{"compound": "KCeGeSe4", "space_group": "P21", "method": "r2SCAN+rVV10", "electric field gradient (EFG) V_zz at potassium nuclei [×10²¹ V/m²]": 0.87, "asymmetry parameter η of the K EFG tensor": 0.25, "magnitude of C_Q(K) [MHz]": 1.27, "frequency of the uppermost K NQR line [MHz]": 0.640, "electric field gradient (EFG) V_zz at germanium nuclei [×10²¹ V/m²]": -2.08, "asymmetry parameter η of the Ge EFG tensor": 0.67}
{"compound": "Ba3SrPt3", "space_group": "R-3, no. 148", "method": "r2SCAN meta-GGA", "5p orbital population per Ba atom (occupied states)": 6.0, "band center ε_5p − E_F of occupied Ba states [eV]": -13.86, "5d orbital population per Pt atom (occupied states)": 9.5, "band center ε_5d − E_F of occupied Pt states [eV]": -2.60}
{"compound": "TiRhPtIn", "space_group": "I-4m2, no. 119", "method": "r2SCAN meta-GGA", "shear modulus μ [GPa]": 73.0, "Young modulus [GPa]": 195, "Poisson's ratio": 0.33, "D_calc [g/cm3]": 12.1, "bulk modulus −V(∂P/∂V) [GPa]": 195, "universal anisotropy": 1.3}
{"compound": "Sr3PtAg", "space_group": "Cmmm, no. 65", "method": "r2SCAN meta-GGA", "volume [Å³/atom]": 35.6}